DFT results

Ta4SbAs3 (Pmm2) by DFT-r2SCAN => volume 18.3 Å³ per atom